r2SCAN on r2SCAN+rVV10 geometries predicts that a C atom (in a molecule with no bond to the surface; bonded to H, 2 C and Ru; C-C 1.43 to 1.51 Å, C-Ru 2.24 Å; one of 2 alike) of intact adsorbed tricarbonyl(1,3-cyclohexadiene)ruthenium on amorphous Al2O3 with 7.2 OH per nm² (coverage 0.90 per nm²) (remark: one small patch, and a learned potential made the glass; the surface is metastable, as it has a lower form) has an initial-state Bader charge of C (no core hole) of -0.09 e, a Bader charge of C with the core hole (hole charge included) of -1.13 e and an increase in the adsorbate's Bader electron population with the core hole (an overestimate of the charge transfer) of 0.06.
HSE06 (partly with r2SCAN force constants) + T-matrix and Boltzmann transport predicts that an interstitial P atom (P_i) in monoclinic HfO2 (P2_1/c) (direction-averaged, q = +3, n_def = 1e20 cm⁻³, carrier-phonon scattering not included) (remark: the same calculation in r2SCAN missed its lab check on dopants that give free carriers; the defect's scattering is probably a little low; the host's anharmonic force constants fit less well than usual) has a κL reduction at 300 K of 26 % and a thermal resistivity increment ΔW (300 K) of 27 m K/kW.
r2SCAN+rVV10 predicts that the band of the rock of CH3 bonded to C (mixed with the C-C stretch of CH3 bonded to C; the 2nd highest in wavenumber of 3 such; one mode per cell) at the reacting site after the step O-H* + SiMe3(OEt) → O-SiMe2(OEt)* + CH4 on low-cristobalite SiO2(101) (single-silanol coverage: 4.9 nm⁻²) (computational cell 1.6 nm² in area) (remark: such values missed their lab check in r2SCAN+rVV10; the product may have lower forms) has a harmonic vibrational frequency of 1123 cm^-1 and a harmonic frequency with H replaced by D of 939 cm^-1.
RPBE//r2SCAN+rVV10 predicts that the reaction O-H* + AlMe2(OiPr) → O-AlMe(OiPr)* + CH4 (first ligand exchange) on monoclinic ZrO2(-111) with a hydroxylated surface: terminal OH 2.3 nm⁻², bridging OH 2.3 nm⁻², H2O 2.3 nm⁻² (slab model with a 1.33 nm² lateral cell) (remark: not checked against measurements; other bonds change too) has an energy of adsorption before reaction, with negative values for bound states of -0.49 eV.
rev-vdW-DF2 predicts that the reaction SiH3N(CH3)2* → N(CH3)2* + SiH3* on Ru/Si-terminated CsCl-type RuSi(110) precovered with 12.3 O per nm² (slab area 0.97 × 10⁻¹⁴ cm² per cell) (remark: this method missed its lab check on clean surfaces' barriers; the surface itself rearranges; the layer rearranges into a lower form than its reference; an adsorbed state may be short-lived; it may split as it lands; counts from the reactant's rearranged layer; the top may be too high, as its layer is in a higher form than the reactant's; the search may have missed a lower arrangement of the layer; may include a further rebuilding of the surface) has a barrier height from the adsorbed reactant to the transition state of 1.98 eV.
r2SCAN+rVV10 gives N,H-codoped monoclinic ZrO2 (P21/c) with N on 1.56% and H on 1.56% of anion sites (Zr32O62NH cell at its equilibrium lattice parameters) (remark: not checked against measurements) a calculated energy band gap (counting any defect levels) of 3.96 eV.
HISS predicts that the vacancy-Hf pair (V_N–Hf_Al) in wurtzite AlN (P6_3mc) (overall spin moment 1 μB when the defect charge is +1, 2 μB when it is 0) (remark: this method missed its lab check) has a (+1/0) CTL above the VBM of 3.85 eV and a (+1/0) CTL below the CBM of 2.77 eV.
r2SCAN+rVV10 predicts that tetragonal (P42/nmc) HfO2 with Ho on 12.5% of the cation sites and compensating vacancies on 3.12% of the O sites (stress-free, one quasi-random Hf28Ho4O62 cell) (remark: not checked against measurements; the tetragonal cell is distorted, and is tetragonal only on average) has a shortest lattice parameter of the pseudocubic cell of 5.103 Å, a second-longest pseudocubic lattice parameter of 5.105 Å and a largest pseudocubic lattice parameter of 5.125 Å.